First-principles data

ZrSSe (P3m1), -1.2% [11-20] uniaxial strain | PBE+D3(BJ) | elastic strain energy 1.276 meV/atom | uniaxial stress σ (positive in tension) -1.443 GPa